Formula  Symmetry  System  Theory  Remark  Result
orthorhombic Na2AgSb  Cmcm, No. 63  temperature: 300, mass of: Ag, mass: 197.0  Boltzmann equation in r²SCAN+rVV10, with Ag's mass set to 197  -  average lattice thermal conductivity at 300 K (BTE, r2SCAN) with the atomic mass of one element changed 1.26 W/(m·K); largest eigenvalue of κ_lat (r2SCAN, phonon BTE, T = 300 K, one element's mass altered) 1.63 W/(m·K); lattice thermal conductivity along the least conductive direction at 300 K (BTE, r2SCAN, one element's atomic mass modified) 1.07 W/(m·K); r2SCAN-BTE phonon thermal conductivity anisotropy factor (highest/lowest direction) at 300 K after changing the atomic mass of one element 1.53; isotopically pure average lattice thermal conductivity at 300 K (r2SCAN, BTE, one element's mass changed) 1.26 W/(m·K); average frequency-normalised phonon broadening at 300 K from Boltzmann transport in r2SCAN with a modified mass for one element 3.61 %
triclinic LiMoO2  P-1, No. 2  temperature: 300, mass of: Li, mass: 23.0  Boltzmann equation in r²SCAN, with Li's mass set to 23  -  average lattice thermal conductivity at 300 K (BTE, r2SCAN) with the atomic mass of one element changed 3.45 W/(m·K); isotopically pure average lattice thermal conductivity at 300 K (r2SCAN, BTE, one element's mass changed) 3.59 W/(m·K); average frequency-normalised phonon broadening at 300 K from Boltzmann transport in r2SCAN with a modified mass for one element 3.75 %; share of κ_lat due to interband phonon tunnelling at 300 K (r2SCAN, Boltzmann equation, mass substitution on one element) 14.51 %; four-phonon contribution to the total scattering rate of heat-carrying phonons at 300 K with one element's mass modified (BTE, r2SCAN) 34.7 %; mean free path above which phonons carry half of the heat at 300 K (Boltzmann transport equation, r²SCAN, altered mass for one element) 7.1 nm
cubic LiCuTe  F-43m, No. 216  temperature: 300, mass of: Li, mass: 9.6  Boltzmann equation in r²SCAN, with Li's mass set to 9.6  -  average lattice thermal conductivity at 300 K (BTE, r2SCAN) with the atomic mass of one element changed 4.43 W/(m·K); largest eigenvalue of κ_lat (r2SCAN, phonon BTE, T = 300 K, one element's mass altered) 4.43 W/(m·K); lattice thermal conductivity along the least conductive direction at 300 K (BTE, r2SCAN, one element's atomic mass modified) 4.43 W/(m·K); r2SCAN-BTE phonon thermal conductivity anisotropy factor (highest/lowest direction) at 300 K after changing the atomic mass of one element 1.00; isotopically pure average lattice thermal conductivity at 300 K (r2SCAN, BTE, one element's mass changed) 4.50 W/(m·K); average frequency-normalised phonon broadening at 300 K from Boltzmann transport in r2SCAN with a modified mass for one element 2.37 %
tetragonal MgPtTeO6  P42nm, No. 102  temperature: 300, mass of: Mg, mass: 65.4  Boltzmann equation in r²SCAN, with Mg's mass set to 65.4  -  average lattice thermal conductivity at 300 K (BTE, r2SCAN) with the atomic mass of one element changed 27.54 W/(m·K); largest eigenvalue of κ_lat (r2SCAN, phonon BTE, T = 300 K, one element's mass altered) 32.67 W/(m·K); lattice thermal conductivity along the least conductive direction at 300 K (BTE, r2SCAN, one element's atomic mass modified) 24.98 W/(m·K); r2SCAN-BTE phonon thermal conductivity anisotropy factor (highest/lowest direction) at 300 K after changing the atomic mass of one element 1.31; isotopically pure average lattice thermal conductivity at 300 K (r2SCAN, BTE, one element's mass changed) 28.62 W/(m·K); average frequency-normalised phonon broadening at 300 K from Boltzmann transport in r2SCAN with a modified mass for one element 0.59 %
orthorhombic Be3TeSe2  Imm2, No. 44  temperature: 300, mass of: Te, mass: 79.0  Boltzmann equation in r²SCAN+rVV10, with Te's mass set to 79  -  average lattice thermal conductivity at 300 K (BTE, r2SCAN) with the atomic mass of one element changed 79.02 W/(m·K); largest eigenvalue of κ_lat (r2SCAN, phonon BTE, T = 300 K, one element's mass altered) 82.93 W/(m·K); lattice thermal conductivity along the least conductive direction at 300 K (BTE, r2SCAN, one element's atomic mass modified) 75.74 W/(m·K); r2SCAN-BTE phonon thermal conductivity anisotropy factor (highest/lowest direction) at 300 K after changing the atomic mass of one element 1.09; isotopically pure average lattice thermal conductivity at 300 K (r2SCAN, BTE, one element's mass changed) 159.37 W/(m·K); average frequency-normalised phonon broadening at 300 K from Boltzmann transport in r2SCAN with a modified mass for one element 0.19 %
MgCr2O4  Fd-3m  temperature: 300, mass of: Cr, mass: 27.0  Boltzmann equation in r²SCAN, with Cr's mass set to 27  without scattering by spins  average lattice thermal conductivity at 300 K (BTE, r2SCAN) with the atomic mass of one element changed 62.70 W/(m·K); largest eigenvalue of κ_lat (r2SCAN, phonon BTE, T = 300 K, one element's mass altered) 62.70 W/(m·K); lattice thermal conductivity along the least conductive direction at 300 K (BTE, r2SCAN, one element's atomic mass modified) 62.70 W/(m·K); r2SCAN-BTE phonon thermal conductivity anisotropy factor (highest/lowest direction) at 300 K after changing the atomic mass of one element 1.00; isotopically pure average lattice thermal conductivity at 300 K (r2SCAN, BTE, one element's mass changed) 64.32 W/(m·K); BTE-calculated LTC along the a axis at 300 K using r2SCAN with one element assigned a different mass 62.70 W/(m·K)
rhombohedral Mg3VS4  R-3m, No. 166  temperature: 300, mass of: V, mass: 24.3  Boltzmann equation in r²SCAN+rVV10, with V's mass set to 24.3  without scattering by spins  average lattice thermal conductivity at 300 K (BTE, r2SCAN) with the atomic mass of one element changed 14.50 W/(m·K); largest eigenvalue of κ_lat (r2SCAN, phonon BTE, T = 300 K, one element's mass altered) 14.81 W/(m·K); lattice thermal conductivity along the least conductive direction at 300 K (BTE, r2SCAN, one element's atomic mass modified) 13.90 W/(m·K); r2SCAN-BTE phonon thermal conductivity anisotropy factor (highest/lowest direction) at 300 K after changing the atomic mass of one element 1.07; isotopically pure average lattice thermal conductivity at 300 K (r2SCAN, BTE, one element's mass changed) 15.14 W/(m·K); BTE-calculated LTC along the a axis at 300 K using r2SCAN with one element assigned a different mass 14.81 W/(m·K)
Rb2GaAlSn4  Cc  temperature: 300, mass of: Rb, mass: 39.1  Boltzmann equation in r²SCAN, with Rb's mass set to 39.1  -  average lattice thermal conductivity at 300 K (BTE, r2SCAN) with the atomic mass of one element changed 0.64 W/(m·K); largest eigenvalue of κ_lat (r2SCAN, phonon BTE, T = 300 K, one element's mass altered) 0.72 W/(m·K); lattice thermal conductivity along the least conductive direction at 300 K (BTE, r2SCAN, one element's atomic mass modified) 0.53 W/(m·K); r2SCAN-BTE phonon thermal conductivity anisotropy factor (highest/lowest direction) at 300 K after changing the atomic mass of one element 1.37; isotopically pure average lattice thermal conductivity at 300 K (r2SCAN, BTE, one element's mass changed) 0.64 W/(m·K); average frequency-normalised phonon broadening at 300 K from Boltzmann transport in r2SCAN with a modified mass for one element 5.06 %